crystal, space group, method, remark, "energy of mixing ΔE_mix (reference states: InGa5TeSe5 and InGa5TeS5, both in space group Cm) [meV per atom]"
InGa5TeSe2S3, #8, MACE-MPA-0 (machine-learned potential), doubtful: it includes the strain energy of another functional's geometry, 8.202